Computed values

Crystal & Space group & Method & Result \\
\hline
K$_2$CoI$_5$ & #107 & r²SCAN+U+rVV10 & average volume per atom 39.9 Å^3/atom \\
CrPd3H & Pm-3m & r2SCAN & interband ε$_2$ at 3 eV 16; interband ε$_2$ at 5 eV 8.7 \\